With r2SCAN, we obtain for SrCm2O4 (#63) an occupation number n_6d per Cm atom of 1.2, a mean energy of filled Cm 6d states referenced to the top of the valence band of -2.97 eV, an occupation number n_5f per Cm atom of 7.1, a mean energy of filled Cm 5f states referenced to the top of the valence band of -1.05 eV, an O 2p orbital occupancy per atom of 4.9 and a normalized first moment of the occupied O 2p projected density of states about the VBM of -2.52 eV.
Calculations on EuRuOsP2 (#119) with r2SCAN yield a Eu 5d orbital occupancy per atom of 1.7, a Eu 4f orbital occupancy per atom of 6.8, an occupied Eu 4f band center relative to the Fermi level of -0.46 eV, a Ru 4d orbital occupancy per atom of 7.4, an occupied Ru 4d band center relative to the Fermi level of -3.09 eV and an Os 5d orbital occupancy per atom of 7.1.
Calculations on MgP4O11 (P21/c) with r2SCAN yield a P 3p orbital occupancy per atom of 1.1, a normalized first moment of the occupied P 3p projected density of states about the VBM of -5.94 eV, an O 2p orbital occupancy per atom of 5.0 and a normalized first moment of the occupied O 2p projected density of states about the VBM of -3.09 eV.
With r²SCAN+rVV10, we obtain for Sn2SiF8 (C2/m) a Sn 5s orbital occupancy per atom of 1.8, a normalized first moment of the occupied Sn 5s projected density of states about the VBM of -2.67 eV, a Sn 5p orbital occupancy per atom of 0.8, a normalized first moment of the occupied Sn 5p projected density of states about the VBM of -3.51 eV, a Si 3p orbital occupancy per atom of 0.7 and a normalized first moment of the occupied Si 3p projected density of states about the VBM of -6.32 eV.
Calculations on Mn3ClF5 (Cmmm) with r²SCAN+U yield a Mn 3d orbital occupancy per atom of 5.1, a normalized first moment of the occupied Mn 3d projected density of states about the VBM of -2.26 eV, a Cl 3p orbital occupancy per atom of 5.6, a normalized first moment of the occupied Cl 3p projected density of states about the VBM of -2.88 eV, a F 2p orbital occupancy per atom of 5.8 and a normalized first moment of the occupied F 2p projected density of states about the VBM of -4.67 eV.
With r2SCAN, we obtain for SbB2O4F (#145) an O 2p orbital occupancy per atom of 4.9, a normalized first moment of the occupied O 2p projected density of states about the VBM of -3.87 eV, a F 2p orbital occupancy per atom of 5.5 and a normalized first moment of the occupied F 2p projected density of states about the VBM of -4.04 eV.
Calculations on Ag2FeSn3Se8 (#166) with r2SCAN yield a Sn 5p orbital occupancy per atom of 2.0, a Se 4p orbital occupancy per atom of 4.6 and an occupied Se 4p band center relative to the Fermi level of -3.02 eV.
With r2SCAN, we obtain for Mg3Pd2Ag3 (#189) a Pd 4d orbital occupancy per atom of 9.7, an occupied Pd 4d band center relative to the Fermi level of -3.12 eV, an Ag 4d orbital occupancy per atom of 9.9 and an occupied Ag 4d band center relative to the Fermi level of -4.92 eV.
With r²SCAN+rVV10, we obtain for C9H6O3OsTe (#14) an O 2p orbital occupancy per atom of 4.4, a normalized first moment of the occupied O 2p projected density of states about the VBM of -6.26 eV, a Te 5s orbital occupancy per atom of 1.8, a normalized first moment of the occupied Te 5s projected density of states about the VBM of -10.13 eV, a Te 5p orbital occupancy per atom of 4.0 and a normalized first moment of the occupied Te 5p projected density of states about the VBM of -1.85 eV.
With r2SCAN, we obtain for TiPd6Au2 (Fmmm) a Ti 3d orbital occupancy per atom of 2.6, an occupied Ti 3d band center relative to the Fermi level of -2.73 eV, a Pd 4d orbital occupancy per atom of 9.3, an occupied Pd 4d band center relative to the Fermi level of -2.63 eV, an Au 5d orbital occupancy per atom of 9.6 and an occupied Au 5d band center relative to the Fermi level of -4.65 eV.
With r2SCAN, we obtain for MnPt5Zn6 (Cmmm) a Mn 3d orbital occupancy per atom of 5.6, an occupied Mn 3d band center relative to the Fermi level of -3.29 eV, a Pt 5d orbital occupancy per atom of 9.3, an occupied Pt 5d band center relative to the Fermi level of -3.50 eV, a Zn 3d orbital occupancy per atom of 10 and an occupied Zn 3d band center relative to the Fermi level of -7.51 eV.
With r²SCAN+rVV10, we obtain for C8H8N2OS (#2) a C 2p orbital occupancy per atom of 2.6, a normalized first moment of the occupied C 2p projected density of states about the VBM of -5.77 eV, a H 1s orbital occupancy per atom of 0.6, a normalized first moment of the occupied H 1s projected density of states about the VBM of -6.59 eV, an O 2p orbital occupancy per atom of 4.2 and a normalized first moment of the occupied O 2p projected density of states about the VBM of -5.42 eV.
With r2SCAN, we obtain for TaVB4 (#191) a Ta 5d orbital occupancy per atom of 3.9, an occupied Ta 5d band center relative to the Fermi level of -5.02 eV, a V 3d orbital occupancy per atom of 3.9, an occupied V 3d band center relative to the Fermi level of -3.26 eV, a B 2p orbital occupancy per atom of 2.6 and an occupied B 2p band center relative to the Fermi level of -6.46 eV.
With r2SCAN, we obtain for Y2Ni5Zn5 (Pmmm) an Y 4d orbital occupancy per atom of 2.4, an occupied Y 4d band center relative to the Fermi level of -2.52 eV, a Ni 3d orbital occupancy per atom of 9.0, an occupied Ni 3d band center relative to the Fermi level of -1.76 eV, a Zn 3d orbital occupancy per atom of 10 and an occupied Zn 3d band center relative to the Fermi level of -7.49 eV.
Calculations on Sc5Ir2Au2 (#64) with r2SCAN yield a Sc 3d orbital occupancy per atom of 1.8, an occupied Sc 3d band center relative to the Fermi level of -2.35 eV, an Ir 5d orbital occupancy per atom of 8.2, an occupied Ir 5d band center relative to the Fermi level of -2.99 eV, an Au 5d orbital occupancy per atom of 9.6 and an occupied Au 5d band center relative to the Fermi level of -5.14 eV.
With r2SCAN, we obtain for ZrRh4Zn3 (#123) a Zr 4d orbital occupancy per atom of 3.0, an occupied Zr 4d band center relative to the Fermi level of -2.95 eV, a Rh 4d orbital occupancy per atom of 8.6, an occupied Rh 4d band center relative to the Fermi level of -2.26 eV, a Zn 3d orbital occupancy per atom of 10 and an occupied Zn 3d band center relative to the Fermi level of -6.84 eV.
Calculations on 15R-zinc sulphide with r2SCAN yield a Zn 3d orbital occupancy per atom of 10, a normalized first moment of the occupied Zn 3d projected density of states about the VBM of -6.14 eV, a S 3p orbital occupancy per atom of 5.2 and a normalized first moment of the occupied S 3p projected density of states about the VBM of -2.63 eV.
With r²SCAN+U, we obtain for Mn13Fe3O32 (C2/m) a Mn 3d orbital occupancy per atom of 4.8, a normalized first moment of the occupied Mn 3d projected density of states about the VBM of -3.85 eV, a Fe 3d orbital occupancy per atom of 5.9, a normalized first moment of the occupied Fe 3d projected density of states about the VBM of -3.72 eV, an O 2p orbital occupancy per atom of 4.8 and a normalized first moment of the occupied O 2p projected density of states about the VBM of -2.86 eV.
With r2SCAN, we obtain for BaIrSbO6 (#149) a Ba 5p orbital occupancy per atom of 5.9, a normalized first moment of the occupied Ba 5p projected density of states about the VBM of -11.51 eV, an Ir 5d orbital occupancy per atom of 6.3, a normalized first moment of the occupied Ir 5d projected density of states about the VBM of -4.39 eV, a Sb 5s orbital occupancy per atom of 0.7 and a normalized first moment of the occupied Sb 5s projected density of states about the VBM of -8.63 eV.
Calculations on KInGe (#129) with r2SCAN yield a K 3p orbital occupancy per atom of 6.0, an occupied K 3p band center relative to the Fermi level of -15.27 eV, an In 5s orbital occupancy per atom of 1.1, an occupied In 5s band center relative to the Fermi level of -5.59 eV, an In 5p orbital occupancy per atom of 1.9 and an occupied In 5p band center relative to the Fermi level of -4.02 eV.
Calculations on AgAuTa2S4 (#164) with r2SCAN yield an Ag 4d orbital occupancy per atom of 9.8, an occupied Ag 4d band center relative to the Fermi level of -5.00 eV, an Au 5d orbital occupancy per atom of 9.6, an occupied Au 5d band center relative to the Fermi level of -4.19 eV, a Ta 5d orbital occupancy per atom of 4.0 and an occupied Ta 5d band center relative to the Fermi level of -3.52 eV.
With r2SCAN, we obtain for NdV2O6(IO3) (Pbcm) a Nd 5d orbital occupancy per atom of 1.1, a normalized first moment of the occupied Nd 5d projected density of states about the VBM of -2.95 eV, a V 3d orbital occupancy per atom of 2.9, a normalized first moment of the occupied V 3d projected density of states about the VBM of -3.18 eV, an I 5p orbital occupancy per atom of 2.2 and a normalized first moment of the occupied I 5p projected density of states about the VBM of -4.92 eV.
With r²SCAN+rVV10, we obtain for C22H16Cd2N6O8 (P-1) a Cd 4d orbital occupancy per atom of 10, a normalized first moment of the occupied Cd 4d projected density of states about the VBM of -7.43 eV, a C 2p orbital occupancy per atom of 2.4, a normalized first moment of the occupied C 2p projected density of states about the VBM of -5.93 eV, an O 2p orbital occupancy per atom of 4.7 and a normalized first moment of the occupied O 2p projected density of states about the VBM of -4.17 eV.
Calculations on La2AgAl5 (Cmcm) with r2SCAN yield an Al 3p orbital occupancy per atom of 2.1 and an occupied Al 3p band center relative to the Fermi level of -2.96 eV.
Calculations on Mn3Sb(PO4)4 (#6) with r²SCAN+U yield a Mn 3d orbital occupancy per atom of 5.1, a normalized first moment of the occupied Mn 3d projected density of states about the VBM of -3.14 eV, a Sb 5s orbital occupancy per atom of 0.8, a normalized first moment of the occupied Sb 5s projected density of states about the VBM of -12.10 eV, a Sb 5p orbital occupancy per atom of 1.1 and a normalized first moment of the occupied Sb 5p projected density of states about the VBM of -8.65 eV.
Calculations on Y2Pt3CuGe4 (#115) with r2SCAN yield a Ge 4s orbital occupancy per atom of 1.4, an occupied Ge 4s band center relative to the Fermi level of -9.34 eV, a Ge 4p orbital occupancy per atom of 3.0 and an occupied Ge 4p band center relative to the Fermi level of -3.93 eV.
With r²SCAN+rVV10, we obtain for La6Sb2PSe3 (#12) a La 5d orbital occupancy per atom of 2.0, a La 4f orbital occupancy per atom of 0.2, an occupied La 4f band center relative to the Fermi level of -2.20 eV, a Sb 5s orbital occupancy per atom of 1.4, an occupied Sb 5s band center relative to the Fermi level of -9.19 eV and a Sb 5p orbital occupancy per atom of 3.7.
With r2SCAN, we obtain for Sr2MgAg6 (P-3m1) an Ag 4d orbital occupancy per atom of 9.9 and an occupied Ag 4d band center relative to the Fermi level of -4.88 eV.
Calculations on Zn3Mn3(AsO4)4 (#14) with r²SCAN+U yield a Zn 3d orbital occupancy per atom of 9.9, a normalized first moment of the occupied Zn 3d projected density of states about the VBM of -5.13 eV, a Mn 3d orbital occupancy per atom of 5.2, a normalized first moment of the occupied Mn 3d projected density of states about the VBM of -2.51 eV, an As 4s orbital occupancy per atom of 0.5 and a normalized first moment of the occupied As 4s projected density of states about the VBM of -9.77 eV.
With r2SCAN, we obtain for TiRhZnAl (#216) an Al 3p orbital occupancy per atom of 2.8 and an occupied Al 3p band center relative to the Fermi level of -3.51 eV.
Calculations on Y2RuGa (#123) with r2SCAN yield an Y 4d orbital occupancy per atom of 2.0, an occupied Y 4d band center relative to the Fermi level of -1.94 eV, a Ru 4d orbital occupancy per atom of 7.4, an occupied Ru 4d band center relative to the Fermi level of -1.74 eV, a Ga 4s orbital occupancy per atom of 1.2 and an occupied Ga 4s band center relative to the Fermi level of -6.28 eV.
Calculations on In2PaCl6 (#14) with r²SCAN+rVV10 yield an In 5s orbital occupancy per atom of 1.9, a normalized first moment of the occupied In 5s projected density of states about the VBM of -3.46 eV, an In 5p orbital occupancy per atom of 0.7, a Pa 6d orbital occupancy per atom of 2.2, a Pa 5f orbital occupancy per atom of 1.8 and a normalized first moment of the occupied Pa 5f projected density of states about the VBM of -1.66 eV.